{"formula": "Hf–O bond cleavage in Hf(OH)3-OHf(OH)3 (a cluster model of HfO2) by H3PO4 in aqueous solution", "case": "3 extra explicit H2O, [etchant] = 1 M, incoming ligand coordinates to the metal first", "xc": "B3LYP-D4/C-PCM", "remark": "this method missed its lab check; a lower path may exist; the metal has fewer neighbors than in many solids, so may react far more easily than its film; the metal may hold too few waters; ωB97M-V's barriers on metals are below measured ones; forms with a further bridge, which can be much lower, were left out", "Gibbs energy rise at 25 °C (between the two points that set ωB97M-V's barrier) [kJ/mol]": 37.4}
{"formula": "gaseous Ni(MeCp)(OH)", "case": "name: hydroxo(methylcyclopentadienyl)nickel", "xc": "PBE0-D3(BJ)//ωB97X-D3(BJ)", "remark": "not checked against measurements; the double hybrid and the other functionals disagree", "vertical electron affinity [eV]": 0.49, "adiabatic electron affinity [eV]": 0.90, "anion vertical detachment energy [eV]": 1.48}
{"formula": "otherwise H-covered Si(001)-2×1", "case": "reaction AsH3(g) → AsH2* + H* (dissociative adsorption) at the two atoms of one dimer (bare Si and bare Si), 2.36 nm² cell", "xc": "r2SCAN+rVV10", "As-Si distance at the transition state (a bond that the reaction forms) [Å]": 2.41, "H-Si distance at the transition state (a bond that the reaction forms) [Å]": 2.25, "As-H distance at the transition state (a bond that the reaction breaks) [Å]": 1.61, "lower bound on the transition state's imaginary frequency [cm-1]": 791}
{"formula": "reaction Mo(CH2CHCH2)Cp(CO)2* + H* → MoCp(CO)2* + CH3CHCH2* on Mo(110)", "xc": "rev-vdW-DF2", "remark": "this method missed its lab check; only an estimate, as no saddle converged", "activation barrier from the separately adsorbed reactants [eV]": 1.66}